{"formula": "CdZnGeSe4", "sg": "No. 82", "xc": "hybrid DFT (HSE06)", "mean atomic volume [Å^3/atom]": 26.0}
{"formula": "Fe5Co2Ni", "sg": "No. 35", "case": "-2% uniaxial strain along [100]", "xc": "DFT-PBEsol", "mean atomic volume [Å^3/atom]": 10.8}
{"formula": "ordered Hf1.5Zr0.5C", "sg": "No. 12", "xc": "DFT (r2SCAN)", "mean atomic volume [Å^3/atom]": 16.5}
{"formula": "La2CoNiCu2Si4", "sg": "P4mm", "case": "+3% biaxial strain in the (110) plane", "xc": "DFT-PBEsol", "mean atomic volume [Å^3/atom]": 16.6}